Calculated properties

According to HSE06 ΔSCF on r2SCAN+rVV10 geometries, a C atom (in C7H6O; bonded to 3 C) of reacted benzaldehyde (turned into C8H9O (with CH3 from the slab, on Si)) on amorphous SiO2 with 2.1 OSiMe3 and 2.1 OH per nm² (coverage 0.69 per nm²) (remark: not checked against measurements; one small patch, and a learned potential made the glass; the surface is metastable, as it has a lower form; other products may be lower) has a core-level C 1s binding-energy shift (relative to C bonded to 3 C in gaseous benzaldehyde) of -1.40 eV. According to r2SCAN+rVV10, a free-standing (-111) film of 6 cation layers cut from monoclinic (P21/c) HfO2 (2×1 cell, bare, doped with 2 La for Hf and 1 O vacancy per 87 Å² cell, dopants in the second cation layer) (remark: not checked against measurements; the k-mesh can miss a band edge) has a dopant-side surface ionization potential of 6.66 eV, an ionization energy (IE) on the side opposite the dopants of 6.84 eV, an EA (surface nearest the dopants) of 3.05 eV, an electron affinity (EA) at the face farther from the dopants of 3.23 eV and a theoretical band gap (counting any surface states) of 3.61 eV. According to r²SCAN, a Zn atom (bonded to 5 O; to 4 O without the defect; 2.50 Å from the defect) at an O vacancy holding two H (charge +2; as one H on metal and a hydroxyl; the missing O was bonded to 1 Ga and 3 Zn; nearest metals Zn at 1.8 Å, Zn at 1.9 Å, Ga at 2.2 Å, Zn at 2.9 Å and Ga at 3.3 Å) in non-crystalline In–Ga–Zn oxide with [In]:[Ga]:[Zn] = 1:3:2 (remark: such values missed their lab check; a learned potential made the glass) has a ⁶⁷Zn NMR quadrupolar coupling parameter C_Q of -8.9 MHz and an EFG asymmetry parameter η of 0.70. At the r²SCAN level, Y incorporated on the Hf sublattice neighboring Y incorporated on the Zr sublattice in ordered Hf0.5Zr0.5O2 (Pc, No. 7) (polar o-phase, (001) planes stacked Hf/Zr/Hf/Zr, q = 0) (remark: such values missed their lab check) shows an initial-state chemical shift of the oxygen 1s binding energy for one atom 3.0 Å from the centre of the defect, referenced to the perfect lattice of -0.33 eV, an initial-state chemical shift of the oxygen 1s binding energy for one atom 3.1 Å from the centre of the defect, referenced to the perfect lattice of -0.14 eV, an initial-state O 1s core-level binding-energy shift relative to the perfect crystal (single atom 3.5 Å from the defect center, lower value of the 2 inequivalent sites at that distance) of -0.26 eV, an initial-state chemical shift of the oxygen 1s binding energy, referenced to the perfect lattice, for the atom with the higher value of 2 distinct kinds lying 3.5 Å from the centre of the defect of 0.03 eV, an initial-state chemical shift of the oxygen 1s binding energy for one atom 3.9 Å from the centre of the defect, referenced to the perfect lattice of -0.19 eV and an initial-state chemical shift of the oxygen 1s binding energy for one atom 4.0 Å from the centre of the defect, referenced to the perfect lattice of -0.29 eV. At the PBEsol on HSE06 geometries level, Ga incorporated on the Sn sublattice neighboring In incorporated on the Sn sublattice in rutile SnO2 (P42/mnm, No. 136) (charge -1, spin 1/2, about Cs symmetry, nucleus: Sn with 6 O at 2.06 to 2.08 Å, 4.79 Å from the atom with the most spin, mean of 2 alike) shows an integrated spin magnetization in the atom's Voronoi volume of 0.000 electrons. According to ωB97M-V//ωB97X-D3(BJ), the gas-phase ion-pair formation e⁻ + TeH(NEt2) → Te(NEt2)⁺ + H⁻ + e⁻ (remark: not checked against measurements; a ground state's spin is unsure; spin-contaminated) has a thermochemical reaction threshold ΔE(0 K) of 9.06 eV. According to r2SCAN+rVV10, Ta_n (n = 6) on bare rutile-phase TiO2(110) (putative global minimum, unreacted with the surface) (remark: this method missed its lab check; rests on an intact structure that is metastable against reacting with the surface; depends on the slab's thickness) has an Eb/n relative to isolated adatoms (positive = attractive) of 1.21 eV, a dissociation energy for loss of one atom as an isolated adatom of 0.84 eV, an energy per atom above the bulk-metal reference of 1.59 eV, a per-atom atomization energy of the supported cluster, to free atoms and the bare surface of 6.72 eV, an energy to split into supported clusters of 4 and 2 atoms of 0.62 eV and an energy to split into supported clusters of 3 and 3 atoms of 2.84 eV. At the binary-encounter-Bethe (BEB) theory on G0W0 levels//ωB97X-D3(BJ) level, gaseous GaCl2(NMe3) (name: dichloro(trimethylamine)gallium) (remark: not checked against measurements) shows an electron-impact TICS at 50 eV of 20.2 Å², an electron-impact TICS at 70 eV of 21.2 Å², an electron-impact TICS at 100 eV of 20.5 Å², an electron-impact TICS at 200 eV of 16.3 Å², an electron-impact TICS at 500 eV of 9.75 Å² and an electron-impact TICS at 1000 eV of 5.99 Å².